Computed values

DFT-r2SCAN predicts that interstitial O at the asymmetric 48.9° grain boundary (1 -4 0)/(-10 -2 7) (Σ51) in bcc Mo (site ranked 89 of 121 from the most stable by a learned potential, 0.81 solute atoms per nm²) (remark: not checked against measurements) has a segregation energy relative to the most stable bulk Mo site (negative = bound) of -0.91 eV.